Task: estimate the PET-OMat-S (machine-learned potential) result for a (010)-oriented surface of NiFe in Cmmm (5.4 Å film).
Answer: surface energy 2.4 J/m²